C$_2$Ge$_2$Si$_3$Sn (space group Cm, No. 8), +0.5% (010) biaxial strain by GFN1-xTB (tight binding) → electronic density of states near the Fermi level (within about 0.2 eV) 0.253 states/eV per atom, strain energy per atom 0.721 meV/atom, avg. in-plane stress (+ = tension) 1.040 GPa
MnCl2 (space group Fm-3m) by LDA (remark: not the ground state) → formation enthalpy -0.92 eV per atom [experiment: MnCl2 (R-3m): formation enthalpy -483.8 kJ/mol (298 K)]
orthorhombic GeS (space group Pnma), +3.6% biaxial strain in the (100) plane by r2SCAN+rVV10 → lowest optical-branch frequency at the BZ center (negative for an imaginary mode) 46.55 cm^-1
O$_4$TiZr (space group Pmn2$_1$, No. 31) by PBEsol → lattice parameter a 3.892 Å, lattice parameter b 6.234 Å, c 9.265 Å, calculated density 3.001 g/cm3, nearest-neighbor distance averaged over all atoms 1.885 Å, d$_{min}$(O–first shell) 1.796 Å [experiment: O4TiZr (orthorhombic, Pbcn): density 5.15 g/cm³ (theoretical density from unit cell)]
CdI2, sheet by PBEsol+D3 → lowest optical-branch frequency at the BZ center (negative for an imaginary mode) 58.00 cm^-1
B20 CoSi (space group P213) by PBE → volume per atom 10.9 Å3/atom
ScTe$_2$Tl (space group P4/mmm, No. 123) by HSE06 → calculated energy band gap 0.00 eV
KLaSn2O6 (space group P4/mmm), +2.4% biaxial strain in the (001) plane by PW91 → calculated direct band gap 1.497 eV
CNTa$_4$ (space group P312, No. 149), +0.8% (11$\bar{2}$0) biaxial strain by PBEsol → strain along the (11$\bar{2}$0) plane normal -0.702 %
HfO$_8$Ti$_3$ (space group Cm, No. 8), -2.25% (001) biaxial strain by GFN1-xTB (tight binding) → volume per atom 10.9 Å3/atom
As$_4$Cl$_3$P$_3$ (space group Pc, No. 7), +2.25% (001) biaxial strain by PBE+D3(BJ) (remark: doubtful) → directionally averaged hole effective mass (harmonic mean) 1.709 m_0
Co$_3$Si$_4$Zr (space group Pmm2, No. 25) by PBE → formation enthalpy -0.38 eV per atom
N$_2$ScY (space group C2, No. 5) by PBEsol (remark: doubtful: the gap is so narrow that the bands may be crossed or inverted) → calculated energy band gap 0.05 eV
KO$_6$ScTi$_2$ (space group Amm2, No. 38) by LDA (remark: doubtful: it includes the strain energy of another functional's geometry) → formation enthalpy -3.46 eV per atom
ZnLiPTe4 (space group I-4, no. 82) by BLYP → directionally averaged hole effective mass (harmonic mean) 0.499 m_0
CNV$_2$ (space group P$\bar{3}$m1, No. 164), without spin polarization by PBE (remark: doubtful: it includes the strain energy of another functional's geometry) → ΔE with respect to the FM-initialized state 4.77 meV per V atom